formula & symmetry & case & method & atomic volume [A^3/atom] \\
\hline
trigonal CrTiHfN$_{3}$ & #156 & +1.2% [0001] uniaxial strain & PBEsol & 10 \\